Formula; Theory; Shortest adsorbate-to-substrate C–Si bond distance [angstrom]; Shortest adsorbate-to-substrate C–Mo bond distance [angstrom]; Internal C-C bond length of the adsorbate [angstrom]; C–H bond length in the adsorbate [angstrom]
CH₃CH₂C/MoSi₂(101̄1) (hexagonal phase, Si termination); rev-vdW-DF2; 1.93; 2.64; 1.53; 1.10